DFT results

Formula, System, Method, Remark, "I 3d5/2 BE (vs. E_vac of the adsorbate-free surface, one-point calibration to experiment) [eV]"
clean Si(100)-p(2×2) surface with asymmetric dimers, "I atom (in I2Si; bonded to Si, and to Si of the surface; one of 2 alike) of reacted SiI4 (split into I2Si (on Si) and 2 × I (on Si)), coverage 0.85 per nm²", HSE06 ΔSCF on r²SCAN+rVV10 geometries, "its lab check passed, but had no case like this; other products may be lower", 625.09
hydroxylated (1̄11) face of monoclinic-phase HfO₂ bearing 2.3 terminal and 2.3 bridging OH groups per square nanometer, "I atom (in HfI3; bonded to Hf) of reacted HfI4 (split into HfI3 (on Hf and O) and I (on Hf)), coverage 0.76 per nm²", HSE06 ΔSCF on r²SCAN+rVV10 geometries, "its lab check passed, but had no case like this; other products may be lower", 624.28